Simulation summary

Task: estimate the ωB97M-V//ωB97X-D3(BJ) result for the gas-phase dissociative ionization e⁻ + SiMe3(NHMe) → SiMe3 + NHMe⁺ (rearranged) + 2 e⁻ (remark: not checked against measurements).
Answer: thermodynamic threshold (T = 0 K) 10.36 eV

Task: estimate the r2SCAN-D4//ωB97X-D3(BJ) result for the gas-phase dissociative ionization e⁻ + GeEt2 → GeEt⁺ + C2H5 + 2 e⁻ (remark: not checked against measurements).
Answer: thermodynamic threshold (T = 0 K) 9.22 eV

Task: estimate the ωB97M-V//ωB97X-D3(BJ) result for the reaction MgBr(OH)(g) + e⁻ → Mg(OH)⁺(g) + Br⁻(g) + e⁻ (remark: not checked against measurements).
Answer: thermodynamic threshold (T = 0 K) 8.28 eV

Task: estimate the B2GP-PLYP-D3(BJ)//ωB97X-D3(BJ) result for the dipolar dissociation (DD) channel e⁻ + Si(NH2)4 → [NH2]⁻ + [Si(NH2)3]⁺ + e⁻ (gas phase) (remark: not checked against measurements).
Answer: thermodynamic threshold (T = 0 K) 9.45 eV

Task: estimate the PBE0-D3(BJ)//ωB97X-D3(BJ) result for the gas-phase dissociative electron attachment e⁻ + Me2CO → CH3C(O)CH2⁻ + H (parent molecule: acetone) (remark: not checked against measurements).
Answer: thermodynamic threshold (T = 0 K) 2.33 eV

Q: What does PBE0-D3(BJ)//ωB97X-D3(BJ) give for the gas-phase dissociative ionization e⁻ + Ca(allyl)2 → Ca(allyl)⁺ + allyl + 2 e⁻ (remark: not checked against measurements)?
A: The thermodynamic threshold (T = 0 K) is 7.70 eV.

Q: What does B2GP-PLYP-D3(BJ)//ωB97X-D3(BJ) give for the dipolar dissociation (DD) channel e⁻ + Mo(O2CH)2 → [O2CH]⁻ + [Mo(O2CH)]⁺ + e⁻ (gas phase) (remark: not checked against measurements)?
A: The thermodynamic threshold (T = 0 K) is 8.76 eV.

Task: estimate the PBE0-D3(BJ)//ωB97X-D3(BJ) result for the gas-phase dissociative ionization e⁻ + AlCl(NHMe) → AlCl + NHMe⁺ (rearranged) + 2 e⁻ (remark: not checked against measurements).
Answer: thermodynamic threshold (T = 0 K) 8.29 eV

Q: What does PBE0-D3(BJ)//ωB97X-D3(BJ) give for the gas-phase dissociative ionization e⁻ + Si(tBu)Cl2 → Si(tBu)Cl⁺ + Cl + 2 e⁻ (remark: not checked against measurements)?
A: The thermodynamic threshold (T = 0 K) is 11.42 eV.

Q: What does B2GP-PLYP-D3(BJ)//ωB97X-D3(BJ) give for the gas-phase dissociative ionization e⁻ + Hguan → (CH3)2CHNHC(N(CH3)2)NC(CH3)2 + H⁺ + 2 e⁻ (parent molecule: N,N'-diisopropyl-N'',N''-dimethylguanidine) (remark: this method's mean absolute error is over its lab check's limit)?
A: The thermodynamic threshold (T = 0 K) is 17.31 eV.

Q: What does PBE0-D3(BJ)//ωB97X-D3(BJ) give for the gas-phase dissociative electron attachment e⁻ + MeC≡CMe → CH3CCCH2⁻ + H (parent molecule: 2-butyne) (remark: not checked against measurements)?
A: The thermodynamic threshold (T = 0 K) is 3.08 eV.

Task: estimate the B2GP-PLYP-D3(BJ)//ωB97X-D3(BJ) result for electron ionization of gaseous Ru(CO)2(N2) with neutral loss of Ru(CO)2 to leave N2⁺ and 2 free electrons (remark: not checked against measurements).
Answer: thermodynamic threshold (T = 0 K) 16.49 eV